| Compound | Space group | Theory | Remark | Effective mass of electrons [m_e] |
|---|---|---|---|---|
| Pb2HfZrO6 | P4/mmm | DFT-PBEsol | doubtful | 0.26 |